Computed values

| Compound | Space group | System | Method | Remark | Result |
|---|---|---|---|---|---|
| wz-GaN with a cation-site B concentration of 16.7% | - | (0001) film under +3% biaxial strain, one quasirandom Ga40B8N48 supercell, lowest of the unconstrained polarization-reversal paths found, 48 f.u. reversed | DFT (PBEsol) | not checked against measurements | barrier height for polarization switching 97.5 meV per formula unit |
| β-Si3N4 | - | silver dopant on a silicon site, spin-polarized, total moment 4 μB at charge state +1 and 3 μB at charge state 0 | hybrid DFT (HSE06) | the spin is unsure; such energies were too low in their lab check | vertical emission energy for recombination of a conduction band electron with the defect in charge state +1 5.06 eV; vertical photoionisation energy for hole release from charge state +1 0.71 eV |
| wurtzite AlN | P63mc, No. 186 | carbon at an interstitial site, charge +3, spin 1/2, about C3v symmetry, nucleus: N with 4 Al at 1.83 to 1.91 Å, 3.41 Å from the atom with the most spin, mean of 3 alike | DD-PBE0 on HSE06 geometries | this charge is never the stable one; a lower, rearranged state exists | ¹⁴N isotropic hyperfine coupling constant 2.03 MHz; nitrogen-14 anisotropic hyperfine parameter (A∥ − a)/2 0.41 MHz; ¹⁴N nuclear quadrupole coupling constant 0.15 MHz; site spin magnetisation (Voronoi-cell integration) 0.006 electrons |
| unsupported (-101) nanosheet comprising 6 cationic layers of m-ZrO2 (P21/c) | - | no adsorbates | HSE06 on r2SCAN+rVV10 geometries | not checked against measurements; the k-mesh can miss a band edge | IP (average of both sides) 7.45 eV; χ (mean of both faces) 1.94 eV; theoretical band gap Eg (counting any surface states) 5.50 eV |